DFT results

PW91 gives AlCu3Sc4 (Im-3m) (remark: doubtful: it includes the strain energy of another functional's geometry) a ΔH_mix relative to ScCu (Pm-3m) and ScAl (Pm-3m) of 17.79 meV atom⁻¹.